First-principles data

When a parallel-aligned WSe2 bilayer undergoing in-plane interlayer translation from AbA BcB to AbA CaC registry (at 8 GPa vertical pressure, sites listed from the bottom up, capitals for anions) is calculated with rev-vdW-DF2 (remark: not checked against measurements; sensitive to the choice of valence shells), the potential energy barrier for sliding one layer over the other is 65.62 meV per unit cell, the sliding energy barrier per unit area is 6.962 meV/Å² and the peak shear stress between the layers is 1829 MPa.
We ran rev-vdW-DF2 on 2L-SnS2 (antiparallel, AbC AcB → AbC BaC sliding) (at 4 GPa vertical pressure, sites listed from the bottom up, capitals for anions) (remark: not checked against measurements; sensitive to the choice of valence shells) and found that its potential energy barrier for sliding one layer over the other is 58.20 meV per unit cell, its sliding energy barrier per unit area is 4.973 meV/Å² and its peak shear stress between the layers is 1168 MPa.
When an α-In2Se3 homobilayer (both tetrahedrally coordinated sides at the outer surfaces) switching from AbBcA BaCcB to AbBcA CbAaC by interlayer sliding (-4% equibiaxial strain, bottom-up stacking notation, uppercase anions) is calculated with rev-vdW-DF2 (remark: not checked against measurements; a layer's own planes slip at some shifts, so it may keep its form only by symmetry; sensitive to the choice of valence shells; a change to the β form may be easier than sliding), the potential energy barrier for sliding one layer over the other is 18.33 meV per unit cell and the sliding energy barrier per unit area is 1.396 meV/Å².
When a bilayer of α-In2Se3-type Ga2S3 (fourfold side down) on α-In2Se3-type Ga2S3 (fourfold side up) sliding from AcBbA BcCaB to AcBbA CaAbC stacking (bottom-up stacking notation, uppercase anions) is calculated with optB86b-vdW (remark: not checked against measurements; sensitive to the choice of valence shells; a change to the β form may be easier than sliding), the potential energy barrier for sliding one layer over the other is 14.40 meV per unit cell and the sliding energy barrier per unit area is 1.276 meV/Å².
When a bilayer of α-In2Se3-type Ga2Se3 (fourfold side down) on α-In2Se3-type Ga2Se3 (fourfold side up) sliding from AcBbA BaAcB to AcBbA CbBaC stacking (bottom-up stacking notation, uppercase anions) is calculated with LDA (remark: not checked against measurements; a change to the β form may be easier than sliding), the sliding barrier (out of AcBbA CbBaC stacking) is 18.15 meV per unit cell, the sliding barrier per area (out of AcBbA CbBaC stacking) is 1.501 meV/Å² and the sliding barrier (out of AcBbA BaAcB stacking) is 13.55 meV per unit cell.